crystal  space group  case  method  result
CaTiIrAl  P4/nmm  -1.5% (110) biaxial strain  r²SCAN  strain energy E_s 5.218 meV per atom; direction-averaged in-plane stress σ_ip (positive for tension) -3.085 GPa
Ge2TeSe  P4/mmm  +1% [110] uniaxial strain, lateral dimensions fixed  r2SCAN+rVV10  strain energy E_s 1.228 meV per atom; longitudinal stress in uniaxial tension (+) or compression (−) 1.725 GPa
TiGeSe  P4/nmm  +0.5% uniaxial strain along [100]  PBEsol  strain energy E_s 0.180 meV per atom; longitudinal stress in uniaxial tension (+) or compression (−) 0.958 GPa
FeRhNi4  Amm2  +2% biaxial strain in (001), no Poisson relaxation  PET-OMat-S (machine-learned potential)  strain energy E_s 11.77 meV per atom; direction-averaged in-plane stress σ_ip (positive for tension) 7.859 GPa